First-principles data

- isolated system of one neutral tellurium atom and one neutral rhenium atom, lowest electronic state found, classical scattering by the repulsive part of the potential, by centre-of-mass energy: scalar-relativistic Hartree-Fock (remark: not checked against measurements) σm at 100 eV 5.95 Å², σm at 300 eV 3.79 Å², σm at 1000 eV 2.15 Å², σm at 3000 eV 1.21 Å²
- 4H-SiC(0001), with one H on each top Si atom, O atom (bonded to C and Si of the surface) of adsorbed atomic O, coverage 1.02 per nm²: r2SCAN on r2SCAN+rVV10 geometries (remark: at best metastable, as a reacted form is lower; a bond of the surface opens) O Bader charge (ground state) -1.35 e, QTAIM charge of O in the presence of the core hole, including the hole's charge -0.81 e, increase in the adsorbate's Bader electron population with the core hole (an overestimate of the charge transfer) 0.46
- β-Ga2O3(-201) slab in vacuum (2 cation layers, bulk space group C2/m), indexed on a 12.2 × 3.0 × 5.8 Å cell, bare: r2SCAN on r2SCAN+rVV10 geometries (remark: not checked against measurements; the film left that phase as it relaxed, and what it became depends on the search) surface excess energy per unit area relative to the parent crystal, averaged over both sides 0.847 J m-2, energy relative to the bulk β (C2/m) phase 592.4 meV per cation, magnitude of the vacuum-level offset between the two faces 1.28 eV
- clean (111) surface of Rh, reaction Me* + H* → CH4 (ligand's removal by adsorbed hydrogen; following CH4 → Me* + H*), 0.99 nm² cell: transition-state theory on RPBE//r2SCAN+rVV10 (remark: not checked against measurements; its electronic state is in doubt; r2SCAN+rVV10's magnetism here may be an artefact; the reference surface isn't in its lowest form) lg(k/s⁻¹) at 100 °C 8.7, lg(k/s⁻¹) at 200 °C 10.0, lg(k/s⁻¹) at 300 °C 10.8, lg(k/s⁻¹) at 400 °C 11.4